Simulation summary

At the DFT (PBEsol) level, tetragonal K2PtI4 (space group P4/mmm) (remark: doubtful) shows an orientationally averaged refractive index in the long-wavelength limit of 1.904.